Simulation summary

We ran r2SCAN on Ag₃CeSb₂ (P-3m1) and found that its total magnetic moment per atom is 0.2 μ_B/atom.